Calculated properties

With PBEsol, we obtain for Co diffusion along the Σ13 (31-40)[0001] symmetric tilt grain boundary in hcp Ru (remark: the same calculation in r2SCAN missed its lab check) a total activation energy for diffusion along [0001] of 2.96 eV, a total activation energy for diffusion along [5-720] of 3.37 eV, a change in diffusion activation energy from bulk to boundary (direction of lowest activation energy) of -2.23 eV and a Qgb,min − Q_bulk + E_seg of -2.73 eV.

Calculations on in-plane Ge diffusion in the Σ5 (310)/[001] symmetric tilt GB of BCC Mo with RPBE (remark: the same calculation in r2SCAN missed its lab check) yield a total activation energy for diffusion along [001] of 2.14 eV, a total activation energy for diffusion along [1-30] of 2.14 eV, a change in diffusion activation energy from bulk to boundary (direction of lowest activation energy) of -1.62 eV and a Qgb,min − Q_bulk + E_seg of -2.18 eV.

With RPBE, we obtain for S diffusion along the Σ9 (114)[1-10] symmetric tilt grain boundary in fcc Ir (remark: the same calculation in r2SCAN missed its lab check) a total activation energy for diffusion along [1-10] of 0.80 eV, a total activation energy for diffusion along [22-1] of 2.71 eV, a change in diffusion activation energy from bulk to boundary (direction of lowest activation energy) of -1.82 eV and a Qgb,min − Q_bulk + E_seg of -3.31 eV.

Calculations on boron diffusion along the [-111]-tilt Σ13 (431) symmetric grain boundary in bcc W with PBEsol (remark: the same calculation in r2SCAN missed its lab check) yield a total activation energy for diffusion along [-111] of 0.95 eV, a total activation energy for diffusion along [2-57] of 3.09 eV, a change in diffusion activation energy from bulk to boundary (direction of lowest activation energy) of -0.66 eV and a Qgb,min − Q_bulk + E_seg of -3.89 eV.

Calculations on grain boundary diffusion of Hf along the Σ5 (310)[001] symmetric tilt grain boundary in fcc Cu with r2SCAN (remark: this method missed its lab check; may depend on the cell's width) yield a total activation energy for diffusion along [001] of 2.02 eV, a total activation energy for diffusion along [1-30] of 2.21 eV, a change in diffusion activation energy from bulk to boundary (direction of lowest activation energy) of 0.37 eV and a Qgb,min − Q_bulk + E_seg of -1.14 eV.

Calculations on interphase-boundary diffusion of H along coincidence-matched Cu(111)/β-Si3N4(0001) (lattices matched 9:1 by surface cells, in-plane rotation 0°, Si3N4 lattice strained to fit by -0.3% and -0.3%) with r2SCAN (remark: this method missed its lab check; an idealized interface) yield a total activation energy for diffusion along [-101] of 0.66 eV, a total activation energy for diffusion along [1-21] of 0.66 eV, a change in diffusion activation energy from bulk to boundary (direction of lowest activation energy) of 0.30 eV and a Qgb,min − Q_bulk + E_seg of -0.16 eV.